When C3H2AgN3O2 (P2_1/c, no. 14) is calculated with r²SCAN+rVV10, the electron effective mass m* is 3.50 m₀.

When AlNTi2 (R-3m, no. 166) is calculated with DFT-r2SCAN, the 3d-projected local density of states at the Fermi level per eV per titanium atom is 0.75, the 3p-projected local density of states at the Fermi level per eV per aluminum atom is 0.13 and the 2p-projected local density of states at the Fermi level per eV per nitrogen atom is 0.042.

When CoGaGe2 (Cmcm, no. 63) is calculated with DFT-r2SCAN, the magnitude of the Ga quadrupole coupling constant is 49.0 MHz, the position of the highest-frequency peak in the gallium NQR spectrum is 26.6 MHz, the principal EFG component V_zz at the Ge site is 4.50 ×10²¹ V/m², the η_Q(Ge) is 0.01, the magnitude of the Ge quadrupole coupling constant is 21.3 MHz and the position of the highest-frequency peak in the germanium NQR spectrum is 3.55 MHz.

When AsBaNi2Sb (I4mm, no. 107) is calculated with DFT-r2SCAN, the Ni–As nearest-neighbor distance is 2.34 Å, the Ni–Sb nearest-neighbor distance is 2.50 Å and the Ba–As nearest-neighbor distance is 3.51 Å.

We ran DFT-r2SCAN on Ba2MgN4W (Pmmn, no. 59) and found that its W–N nearest-neighbor distance is 1.86 Å, its Mg–N nearest-neighbor distance is 2.07 Å and its Ba–N nearest-neighbor distance is 2.69 Å.

When Sr3Ir2Ga9 (Immm) is calculated with DFT-r2SCAN, the mean Bader atomic volume of strontium is 18.5 Å³, the mean Bader atomic volume of iridium is 25.5 Å³ and the mean Bader atomic volume of gallium is 19.9 Å³.

When AgCaRh (Imma, no. 74) is calculated with DFT-r2SCAN, the hyperbolic bandwidth is 0.00 eV and the average interband dielectric loss factor ε″ over the 800–2500 nm band is 35.

When 193Ir Mössbauer spectroscopy of CoGe2IrY (I-4m2, no. 119) is calculated with DFT-r2SCAN, the chemical isomer shift of Ir relative to iridium metal is -0.15 mm/s.